DFT results

aqueous [Sc(C2H6O7P2)(H2O)5]⁺ (capped trigonal prismatic, singlet, ligand bound by 2 phosphoryl O, protonated at alcohol O and phosphoryl O ×2; ligand, in any protonation state: 1-hydroxyethane-1,1-diphosphonate) was studied in B3LYP-D4/C-PCM with no outer waters, where its shortest bond length from Sc to the ligand's phosphoryl O equals 2.039 Å, its longest bond length from Sc to the ligand's phosphoryl O equals 2.113 Å, its shortest Sc–O_w bond distance equals 2.203 Å and its d_max(Sc–OH2) equals 2.275 Å.